Simulation summary

r²SCAN-D4//PBE0-D3(BJ) predicts that the gas-phase reaction SnH3(NHMe) → SnH2 + MeNH2 (remark: not checked against measurements) has an enthalpy of activation at 298 K (one step) of 172.0 kJ/mol.